HSEsol predicts that trigonal BaMnP2S8 in #147 has an effective mass of electrons of 1.32 mₑ. PBEsol predicts that orthorhombic BeCd4Te5 in #44 has an effective mass of electrons of 0.09 mₑ. LDA gives Be3SeS2 in C2/m an effective mass of electrons of 0.52 mₑ. r²SCAN gives monoclinic Cs4PdPtTe4 in #12 an effective mass of electrons of 0.71 mₑ. HSE06 gives orthorhombic KPbF2Br in #63 an effective mass of electrons of 0.92 mₑ. r²SCAN gives monoclinic Ga8N2As3PSb2 in #5 an effective mass of electrons of 0.07 mₑ. PBEsol+D3(BJ) gives monoclinic MgHg2Te3 in #9 an effective mass of electrons of 0.04 mₑ. r2SCAN+rVV10 predicts that monoclinic BeTlBr3 in #12 has an effective mass of electrons of 0.49 mₑ. r2SCAN+SOC predicts that Sc4C3 in I-43d has an effective mass of electrons of 0.20 mₑ. r²SCAN gives a sheet of Sn2O3 in R-3 (2 layers) an effective mass of electrons of 0.84 mₑ. PBEsol predicts that cubic Cd4Te3Se in #215 has an effective mass of electrons of 0.05 mₑ. mBJ gives rhombohedral Ca3GeN3 in #148 an effective mass of electrons of 0.84 mₑ. r²SCAN gives monoclinic Mg2Zn4Se2S3Te in #8 an effective mass of electrons of 0.19 mₑ. HSE06 predicts that triclinic AlPTe2Se2 in #1 has an effective mass of electrons of 0.57 mₑ. rVV10 predicts that an atomically thin sheet of monoclinic Bi2STeI2 in #6 (3-layer stack) has an effective mass of electrons of 0.22 mₑ. PBEsol predicts that Rb3K2CuAs2 in R-3m has an effective mass of electrons of 0.19 mₑ. optB88-vdW predicts that Na2LaYTe3S in Pm has an effective mass of electrons of 0.49 mₑ. rev-vdW-DF2 predicts that IrBr3 in C2/m has an effective mass of electrons of 0.95 mₑ. TPSS gives cubic OsGe in #198 an effective mass of electrons of 4.14 mₑ. r2SCAN+rVV10 gives trigonal Mg2Ga2S2Se3 in #164 an effective mass of electrons of 0.17 mₑ. LDA predicts that an atomically thin sheet of monoclinic WMo2S6 in #8 (2-layer stack) has an effective mass of electrons of 0.40 mₑ. HSE06 gives BaAgI3 in C2/m an effective mass of electrons of 0.29 mₑ. mBJ gives monoclinic Y2Sc6AlGaN10 in #5 an effective mass of electrons of 0.41 mₑ. r²SCAN predicts that rhombohedral MgPb3S2Se2 in #160 has an effective mass of electrons of 0.26 mₑ. MGGAC gives monoclinic Cs2H4AsPO8 in #5 an effective mass of electrons of 0.58 mₑ. mBEEF predicts that an atomically thin sheet of trigonal AgInP2Se6 in #163 (2-layer stack) has an effective mass of electrons of 0.24 mₑ. r²SCAN gives monoclinic Ca2Sn2TeSeO12 in #5 an effective mass of electrons of 0.48 mₑ. r2SCAN+D3(BJ) predicts that Cu2TeBr6 in R-3 has an effective mass of electrons of 0.62 mₑ. mTASK predicts that orthorhombic BaSrCa2Zn2N4 in #38 (remark: doubtful) has an effective mass of electrons of 0.69 mₑ. HISS gives an atomically thin sheet of rhombohedral carborundum in #160 (3-layer stack) an effective mass of electrons of 0.40 mₑ. r²SCAN predicts that Pb4SnSe5 in Immm (remark: doubtful) has an effective mass of electrons of 0.13 mₑ. rVV10 gives an atomically thin sheet of monoclinic Pt2SSe2Te in #4 (4-layer stack) (remark: doubtful: the gap is so narrow that the bands may be inverted) an effective mass of electrons of 0.70 mₑ.